DFT results

Calculations on Zn8S6SeTe [R3m] with r2SCAN meta-GGA yield a crystal density of 4.557 g/cc, an avg. NN distance rNN of 2.361 Å, a lattice parameter a of 3.901 Å, a cell parameter along the c axis of 76.49 Å and a mean distance between the zinc site and the 4 closest atoms of 2.392 Å.